compound & case & method & remark & result \\
\hline
amorphous SiO2 with 4.1 OH per nm² & band of the rock of CH3 bonded to C (mixed with the C-C stretch of CH3 bonded to C; rock of CH3 bonded to N; the lower in wavenumber of 2 such; 2 modes per cell) at the reacting site after the step O-H* + O-Hf(NEtMe)3* → (O)2Hf(NEtMe)2* + HNEtMe (earlier: Hf(NEtMe)4 binds at O-H and loses NEtMe as HNEtMe), 1.5 nm² cell & PBEsol & such values missed their lab check in r2SCAN+rVV10; one small patch, and a learned potential made the glass; the product may have lower forms & intensity-weighted mean harmonic frequency 886 cm^-1 \\
4H-CSi & P-H pair (P$_{Si}$–H$_{i}$), 4H polytype, charge 0, Cs symmetry, local vibrational mode: the highest of 5 & PBEsol at r2SCAN's lattice & - & mode frequency (harmonic) 1482 cm^-1 \\
hydroxylated (-111) surface of monoclinic HfO$_2$ with 2.3 terminal OH/nm² and 2.3 bridging OH/nm² & band of the skeletal bend at C bonded to C and three F (mixed with the skeletal bend at C bonded to C and two O; the 3rd highest in wavenumber of 4 such; 3 modes per cell) at the reacting site after the step OH* + CF3COOH → O2CCF3* + H2O, in-plane cell area of 1.3 nm² & PBEsol & such values missed their lab check in r2SCAN+rVV10; the product may have lower forms & intensity-weighted mean harmonic frequency 473 cm^-1 \\
otherwise hydrogen-terminated Si(110) surface & band of the rock of SiH2 bonded to Cl and Si (mixed with the motion of the slab's own bonds; Si-Cl stretch of Cl bonded to Si; one mode per cell) at the reacting site after the step SiH2Cl2(g) → SiH2Cl* + Cl* (at two bonded surface atoms (bare Si and bare Si)), in-plane cell area of 1.3 nm² & PBEsol & the product may have lower forms & harmonic normal-mode frequency 472 cm^-1 \\